{"formula": "rock-salt LuN", "case": "(001)-oriented surface, film thickness 14.1 Å", "xc": "PBE", "work function [eV]": 2.8}
{"formula": "Co6Fe4NiPt", "sg": "Fmm2", "xc": "r2SCAN", "remark": "doubtful: it includes the strain energy of another functional's geometry", "energy of formation [eV/atom]": 0.0}
{"formula": "rhombohedral Cd2AsBr", "sg": "R3m, rhombohedral", "case": "two-dimensional (2D) nanosheet, 3-layer", "xc": "PBE+D3(BJ)", "mean distance to the nearest neighbour [Å]": 2.645, "height between the outermost atoms [Å]": 18.15, "mean spacing of the layers [Å]": 7.138}
{"formula": "trigonal NbTa2N3", "sg": "P3, trigonal", "xc": "revPBE", "density of states within about 0.4 eV of the Fermi level [states/eV per atom]": 0.114}
{"formula": "rhombohedral HfSiC2", "sg": "R3m, rhombohedral", "xc": "PET-OMAD-S (machine-learned potential)", "remark": "doubtful: the cell is unstable against strain in DFT", "bulk modulus [GPa]": 166}
{"formula": "cubic Heusler GaMn3", "xc": "PBE", "remark": "not the ground state", "lattice constant a [Å]": 5.751, "lab value": "GaMn3 (D0_3, Fm-3m): a = 5.91 Å (cubic, out-of-plane parameter, film on V (001))"}
{"formula": "hexagonal ordered Ge0.5Si0.5C", "sg": "P-6m2, hexagonal", "xc": "HSE06", "calculated band gap [eV]": 2.3}
{"formula": "rhombohedral MoW6", "sg": "R-3, rhombohedral", "xc": "PBE", "volume [Å³/atom]": 16}
{"formula": "rhombohedral AlGa2ScO6", "sg": "R3, rhombohedral", "case": "tin incorporated on the gallium sublattice (site 2 of 2), 1-in-8 replacement", "xc": "PBEsol", "calculated widest gap near the Fermi level [eV]": 3.315, "calculated gap between filled and empty levels [eV]": 0.000}
{"formula": "Ag2AlInCl8", "sg": "P-1", "xc": "PET-OMat-S+D3(BJ) (machine-learned potential)", "bulk modulus [GPa]": 20}
{"formula": "rhombohedral BiLiO3", "sg": "R-3c, rhombohedral", "xc": "PBEsol", "energy of formation [eV/atom]": -1.2}
{"formula": "GeSi3", "sg": "Imm2", "case": "(010) surface, 12.8 Å film, hydrogen-capped", "xc": "r2SCAN", "electron affinity [eV]": 3.8}
{"formula": "rhombohedral Ru2N", "sg": "R-3m, rhombohedral", "case": "(11-20)-oriented surface, film thickness 5.4 Å", "xc": "PBEsol", "surface energy [J/m2]": 1.3}
{"formula": "trigonal ordered In0.5Al0.5N", "sg": "P3m1, trigonal", "case": "(11-20)-oriented surface, film thickness 9.9 Å", "xc": "HSE06@PBE", "calculated smallest direct gap [eV]": 2.067, "lab value": "In0.5Al0.5N (alloy, wurtzite, P63mc): optical gap 2.56 eV (film, sputtered on sapphire, degenerate n-type 10^20-10^21 cm-3, Burstein-Moss shifted)"}
{"formula": "collapsed tetragonal Fe2CaAs2", "case": "neutral calcium vacancy, calculated in a cell of 25 atoms", "xc": "PBE", "density of states within about 0.4 eV of the Fermi level [states/eV per atom]": 0.684}
{"formula": "orthorhombic PdLi2O2", "sg": "Immm, orthorhombic", "case": "(010)-oriented surface, film thickness 3.8 Å", "xc": "PBEsol", "ionization energy [eV]": 3.9}